Computed values

wurtzite GaN, hafnium atom occupying a gallium lattice site (Hf_Ga), charge state +1 by HSE06 (partly with r²SCAN force constants) + T-matrix (remark: not checked against measurements; the defect's scattering is probably a little low; a weak resonance can come from the cell's size; from a small supercell, whose images affect the defect strongly) → phonon-scattering resonance frequency f_res 3.0 THz
Cu self-diffusion along the coincidence interface of Cu(111) with Al-terminated wurtzite AlN(0001), near-coincidence 13:9 cell, rotated through 13.9°, AlN layer under -2.2% and -2.2% in-plane strain by DFT (r2SCAN) (remark: this method missed its lab check; an idealized interface) → E_a along [-101], with any defect formation energy included 1.82 eV, E_a along [1-21], with any defect formation energy included 1.82 eV, activation energy in the easiest direction minus the bulk value -0.14 eV
a-MoO3 surface (4.1 OH nm⁻²) representing the native oxide of molybdenum, reaction Ru(dmpd)2 → C14H21Ru* + H* (by C-H scission; Ru(dmpd)2 = bis(2,4-dimethylpentadienyl)ruthenium), supercell area 1.46 nm², p_gas = 10 Pa by transition-state theory on r²SCAN+rVV10 (remark: this method missed its lab check on sticking probabilities; a structure isn't fully relaxed; from a constrained structure, not a true saddle; includes a surface proton's move; its electronic state is in doubt; one patch of a glass that a learned potential made; with estimated vibrations) → log10(A / s⁻¹) for the reaction from the adsorbed state at 250 °C 12.6, log k (base 10, k in s⁻¹) for the surface reaction from the adsorbed state at 250 °C -5.5
Si(111) with every top Si atom bearing a single H, etch step H2O2(g) → H2O (near the surface, with no covalent bond to it) + O (on its neighbour Si and the site's own Si), with the surface's Si-Si (the named bond) parted (the first reaction of H2O2 near the Si-Si back bond of (*Si)3SiH), simulation cell with a 1.15 nm² cross-section parallel to the surface by transition-state theory on rev-vdW-DF2//r²SCAN+rVV10 (remark: r2SCAN+rVV10 missed its lab check on barriers; a structure isn't fully relaxed; another bond may react more easily) → base-10 logarithm of the forward rate per unoccupied site in s⁻¹, from the gas at 1 Torr, 25 °C -8.5, base-10 logarithm of the forward rate per unoccupied site in s⁻¹, from the gas at 1 Torr, 250 °C -3.8, base-10 logarithm of the forward rate per unoccupied site in s⁻¹, from the gas at 1 Torr, 600 °C -1.1, log10(k/s⁻¹) from the adsorbed state at 25 °C -0.9, log10(k/s⁻¹) from the adsorbed state at 250 °C 4.6
W2 cluster adsorbed on clean AlN(10-10), energetically preferred flat adsorption geometry by r²SCAN+rVV10 → r_min(W-W) within the cluster 2.25 Å, nearest-neighbour distance to surface N 2.01 Å, cluster net charge from Bader analysis -0.14 e, cluster-projected net spin moment, Hirshfeld scheme 0.0 μB, adhesion energy relative to the free cluster frozen in its supported geometry (positive = bound) 5.89 eV
Cl at the Σ5 (001) twist grain boundary in bcc Mo, one solute atom per 0.99 nm² by DFT (r2SCAN) (remark: not checked against measurements) → surface binding energy of the solute relative to a substitutional site in bulk Mo, negative for binding, at the most stable site on either fracture surface -6.56 eV
ordered In0.125Al0.875N in Cm, silicon atom occupying a nitrogen lattice site (Si_N), chemically ordered alloy, 2a site, 4 Al neighbors, mean bond length 1.94 Å by DD-RSH-CAM → d_NN(Si–Al) at q = -1 2.26 Å, off-center displacement of Si (charge state -1) 0.08 Å
4H-SiC, niobium atom occupying a silicon lattice site (Nb_Si), 1×10²⁰ cm⁻³ defects of charge +1 on quasi-cubic Si sites of the 4H lattice, mean over crystal directions, ignoring scattering by free carriers by r²SCAN + T-matrix and Boltzmann transport (remark: this method missed its lab check on dopants that give free carriers) → lattice thermal conductivity at 300 K with defect scattering from the mass difference only 195 W/m-K
wurtzite BeO in P63mc, phosphorus atom occupying an oxygen lattice site (P_O), -1 charge state, 1 × 10²⁰ defects per cm³, excluding phonon scattering by free carriers by r²SCAN + T-matrix and Boltzmann transport (remark: this method missed its lab check on dopants that give free carriers; the defect's scattering is probably a little low; the change in the bonds probably reaches beyond the atoms calculated) → κ_lat perpendicular to c at 300 K 172 W/m-K, phonon thermal conductivity parallel to the c-axis at T = 300 K 183 W/m-K
gas-phase dissociation GeH3(NEt2)⁺ → GeH2(NEt2) + H⁺ by ωB97M-V//ωB97X-D3(BJ) (remark: not checked against measurements) → dissociation energy at 0 K 9.27 eV
sinoite (Si2N2O), silicon monovacancy (V_Si), total spin moment of 0 μB in the -2 charge state and 1 μB in the -3 charge state, with a metastable structure in the -2 charge state by DFT (r2SCAN) (remark: a lower electronic state was found; one vibration describes it poorly; such values missed their lab check) → Huang-Rhys parameter for charge state -2, from the relaxed geometry of charge state -3 22, ħΩ (charge -2, -2/-3 configuration coordinate) 48 meV, Huang-Rhys parameter for charge state -3, from the relaxed geometry of charge state -2 150, ħΩ (charge -3, -2/-3 configuration coordinate) 23 meV
dissociation of InCl2(NC4H8) into InCl(NC4H8) and Cl in the gas phase, ligand: pyrrolidino by B2GP-PLYP-D3(BJ)//ωB97X-D3(BJ) (remark: not checked against measurements) → bond dissociation energy D_0 3.56 eV
amorphous In-Ga-Zn-O (In:Ga:Zn = 1:1:4), O atom (bonded to 1 In and 3 Zn; 3.97 Å from the defect) at an O vacancy holding one H (charge +1; as H on metal; the missing O was bonded to 1 Ga and 3 Zn; nearest metals Ga at 1.7 Å, Zn at 1.9 Å, Zn at 2.5 Å, Zn at 2.6 Å and Zn at 3.2 Å) by DFT (r2SCAN) (remark: such values missed their lab check; a learned potential made the glass; includes a lasting rearrangement of the glass) → C_Q (e²qQ/h) of ¹⁷O 1.86 MHz, η_Q 0.66
an adatom of Fe on free-standing monolayer phosphorene by hybrid DFT (HSE06) (remark: the same atoms are lower as another defect; such values missed their lab check) → (+/0) CTL above the VBM 0.64 eV, (+/0) CTL below the CBM 0.95 eV, CTL (+1/0) w.r.t. vacuum -4.82 eV
amorphous InGaZnO4 (a-InGaZnO4), O atom (neighbours Zn at 2.02 Å (which has 4 O), In at 2.11 Å (5 O), In at 2.12 Å (5 O), In at 2.27 Å (5 O); 2.54 Å from the defect) at an O vacancy (charge +2; the missing O was bonded to 3 In; nearest metals In at 2.1 Å, In at 2.2 Å, In at 2.2 Å, Zn at 3.0 Å and In at 3.2 Å), 1 eV line broadening, absolute energy scale set by the measured peak of ZnO by r²SCAN with half a core hole (remark: not checked against measurements; a learned potential made the glass) → O K-edge absorption cross section at the 1st of 3 peaks 0.92 Mb, O K-edge XAS peak cross-section (peak 2 of 3) 1.21 Mb, photoabsorption cross-section σ at the 3rd of 3 O K-edge peaks 0.62 Mb
bare wurtzite ZnO(10-10), reaction Zn* + TiF4(g) → [1 Ti in Zn's place, with 2 F adsorbed]* + ZnF2(g) at a top Zn atom (originally bonded to 3 O), 1.34 nm² cell by rev-vdW-DF2//r²SCAN+rVV10 (remark: not checked against measurements) → ΔE_rxn of the conversion 0.08 eV
clean Ru(0001) surface, (cyclopentadienyl)tris(dimethylamido)hafnium adsorbed on a full inhibitor layer of 2,2,6,6-tetramethyl-3,5-heptanedione (enol) (bound by Hthd → C11H19O2* + ½ H2; 1.9 per nm²), less one molecule per cell,, supercell area 1.57 nm², p_gas = 10 Pa by transition-state theory on rev-vdW-DF2//r²SCAN+rVV10 (remark: not checked against measurements; with estimated vibrations) → log10 of the equilibrium fractional coverage of the molecular (non-dissociated) precursor state at 250 °C, ignoring its reactions -0.9
elementary step cyclo[C(CHCH2)CHCHCHCH]* + O* -> cyclo[C(CHCH)CHCHCHCH]* + OH* on the Co(0001) surface by optB88-vdW//rev-vdW-DF2 (remark: not checked against measurements) → ΔE of reaction with adsorbates at infinite separation 0.33 eV
reaction MoH2Cp2* + H* → MoH2(Cp)* + CpH* on Si-terminated hexagonal MoSi2(10-11) by harmonic transition-state theory on r²SCAN+rVV10//rev-vdW-DF2 (remark: the same calculation in rev-vdW-DF2 missed its lab check on barriers; DFT didn't follow the whole path) → log₁₀(k_1/s⁻¹), forward step, per site with θ = 1 for each adsorbed reactant, T = 200 °C -0.4, log₁₀(k_1/s⁻¹), forward step, per site with θ = 1 for each adsorbed reactant, T = 300 °C 1.9, log₁₀(k_1/s⁻¹), forward step, per site with θ = 1 for each adsorbed reactant, T = 400 °C 3.5, log10 of the backward rate constant in site⁻¹ s⁻¹ at 300 °C and unit coverages -14.8
N on O's site in amorphous In-Ga-Zn oxide (In:Ga:Zn = 5:1:3), at an O site originally bonded to Zn at 1.90 Å, Zn at 2.10 Å, In at 2.11 Å, In at 2.15 Å by DD-PBE0 (remark: a learned potential made the glass; not checked against measurements, and a related check on crystals missed; one site in one model) → (+/-) CTL below the CBM 0.91 eV, (+/-) CTL above the VBM 1.97 eV
fluorinated β-Ga2O3 (010) surface with an F coverage of 11.6 nm⁻², reaction Ga(OCH3)2* + F* → Ga vacancy + GaF(OCH3)2(g) at a top Ga atom (originally bonded to 3 F and 2 O), simulation cell with a 1.37 nm² cross-section parallel to the surface by ωB97M-V//r²SCAN+rVV10 (remark: not checked against measurements; the surface is metastable, as it has a lower form) → E_des of the etch product 5.70 eV
Cs–La pair (neutral atoms, isolated), lowest-lying state found, unrestricted orbitals by scalar-relativistic r²SCAN → excess of α over β electrons at an interatomic distance of 0.45 Å 2, excess of α over β electrons at an interatomic distance of 0.5 Å 0.00, excess of α over β electrons at an interatomic distance of 0.6 Å 0.00, excess of α over β electrons at an interatomic distance of 0.8 Å 4, excess of α over β electrons at an interatomic distance of 0.9 Å 2, excess of α over β electrons at an interatomic distance of 1 Å 2
AlMe2Cl adsorbed on Pt(111), with a quarter layer of O in fcc hollows (2×2), not dissociated, surface concentration 0.94E14 cm-2 by vdW-DF2 (remark: not checked against measurements; at best metastable, as a reacted form is lower in r2SCAN+rVV10) → adsorption energy referenced to half a gas-phase [AlMe2Cl]2 molecule -0.87 eV
gas-phase dissociative ionization e⁻ + SiMe3(NEtMe) → SiMe3 + NEtMe⁺ (rearranged) + 2 e⁻ by PBE0-D3(BJ)//ωB97X-D3(BJ) (remark: not checked against measurements) → E_th (thermochemical, 0 K) 9.08 eV